DFT results

In4SbP3 (P-43m, #215) was studied in DFT-HSE06 (remark: doubtful: it includes the strain energy of another functional's geometry), where its energy of mixing from InP and InSb in the F-43m structure equals 43.22 meV/atom.